Calculated properties

iridium ditelluride (C2/m, #12), (100)-oriented surface, terminated by Te over Ir; r2SCAN; specific surface energy: 0.6 J/m²
tantalum disulphide (R3̄m, #166), (0001)-oriented surface, terminated by S over Ta, S and S; r2SCAN+rVV10; specific surface energy: 0.2 J/m²
Ag2PdSnF8 (P-1), (100) surface, ending in Ag over F; r2SCAN; specific surface energy: 0.3 J/m²
NdNi₂As₂ (I4/mmm, #139), (103)-oriented surface, terminated by Ni over As; r2SCAN; specific surface energy: 0.7 J/m²